monoclinic Bi4B6O15 in #15 by r²SCAN => bulk modulus 135 GPa